First-principles data

The (001) surface of NbPtGe in Pnma (7.5 Å film) was studied in DFT (r2SCAN), where its average DOS within approximately ±0.2 eV of the Fermi level equals 0.642 states/eV per atom.

InAu2Sb in R-3m was studied in r2SCAN-L, where its average DOS within approximately ±0.2 eV of the Fermi level equals 0.458 states/eV per atom and its average vF equals 10.48 10⁵ m/s.

The (110) surface of Co2ZnGe in P4/mmm (4.0 Å film) was studied in optB86b-vdW, where its average DOS within approximately ±0.2 eV of the Fermi level equals 1.540 states/eV per atom, its spin polarisation of the electronic states near the Fermi level equals -68.69 % and its maximum site-projected spin moment equals 0.877 Bohr magnetons.

Within WC, the (0001) Co2GaGe2 surface in P-3m1 (4.7 Å thick) is found to have an average DOS within approximately ±0.2 eV of the Fermi level of 0.755 states/eV per atom.

Zr2AgZn6 in P6/mmm was studied in vdW-DF3-opt2, where its average DOS within approximately ±0.2 eV of the Fermi level equals 0.564 states/eV per atom.

the (11-20) Pd2AsTe surface in P-6m2 (7.9 Å thick) was studied in HSEsol, where its average DOS within approximately ±0.2 eV of the Fermi level equals 0.375 states/eV per atom.

The (100) surface of Mg3WRh4 in I4/mmm (10.9 Å film) was studied in DFT (PBEsol), where its average DOS within approximately ±0.2 eV of the Fermi level equals 0.480 states/eV per atom.

Within DFT (r2SCAN), the (010) CaY5Se6 surface in C2/m (18.1 Å thick) is found to have an average DOS within approximately ±0.2 eV of the Fermi level of 0.472 states/eV per atom.

Within DFT (LDA), MnCoS2 in P-4m2 is found to have an average DOS within approximately ±0.2 eV of the Fermi level of 0.667 states/eV per atom and an average vF of 2.252 10⁵ m/s.

Within DFT (r2SCAN), the (10-10) surface of PdNi3 in R-3m (5.9 Å film) is found to have an average DOS within approximately ±0.2 eV of the Fermi level of 0.863 states/eV per atom, a spin polarisation of the electronic states near the Fermi level of -67.04 % and a maximum site-projected spin moment of 1.016 Bohr magnetons.

Within DFT (r2SCAN), the (110) La4AgAl surface in P4/mmm (8.2 Å thick) is found to have an average DOS within approximately ±0.2 eV of the Fermi level of 1.225 states/eV per atom.

Within r2SCAN+D3(BJ)-ATM+SOC, the (10-10) surface of Nb4V2Mo3 in P-3m1 (15.5 Å film) is found to have an average DOS within approximately ±0.2 eV of the Fermi level of 1.037 states/eV per atom.